{"formula": "Au2InPd(100) surface", "sg": "I-4m2", "case": "4.1 Å thick layer", "xc": "PBEsol", "electronic DOS in a window of about ±0.2 eV centered on the Fermi energy [states/eV per atom]": 0.490}